Computed values

1. wet-etch step in which HBr in water breaks the Ga-As bond of the GaAs cluster model Ga(OH)$_{2}$(H$_{2}$O)-AsH$_{2}$, 3 further explicit waters, etchant at 1 mol/L, its parts already together, a path on which the metal first binds the new group: ωB97M-V/C-PCM//B3LYP-D4 (remark: this method missed its lab check; includes the metal's uptake of water; the metal may hold too few waters) Gibbs free energy of the second intermediate (bond intact, new non-water ligand on the metal) relative to the separated reactants at 25 °C -13.6 kJ/mol
2. reaction of Si(OH)$_{3}$-OPO(OH)$_{2}$ (cluster model of PSG) with HF and H$_{3}$O⁺ in aqueous solution that cleaves the Si-O bond, 3 further explicit waters, etchant at 1 mol/L, its parts already together, associative path: LC-ωPBE-D3(BJ)/SMD//B3LYP-D4 (remark: this method missed its lab check) G(INT2, adduct) − G(separated reactants) at 25 °C -13.6 kJ/mol
3. Si-O bond cleavage of the [Si(OH)$_{3}$-OAl(OH)$_{3}$]⁻ cluster (model of Al silicate) by OH⁻ (aq), 3 further explicit waters, etchant at 1 mol/L, associative path: PBE0-D3(BJ)/SMD//B3LYP-D4 (remark: this method missed its lab check; continuum solvation is poor at so high a charge; includes the metal's uptake of water; the metal may hold too few waters; forms with a further bridge, which can be much lower, were left out) G(INT2, adduct) − G(separated reactants) at 25 °C 63.2 kJ/mol
4. aqueous Si(OSiH$_{3}$)$_{3}$–F + H2O reaction (Si–F cleavage assisted by H$_{3}$PO$_{4}$, cluster model of fluorinated SiO$_{2}$), 3 further explicit waters, etchant at 1 mol/L, associative path: ωB97M-V/C-PCM//B3LYP-D4 (remark: this method missed its lab check) G(INT2, adduct) − G(separated reactants) at 25 °C 55.0 kJ/mol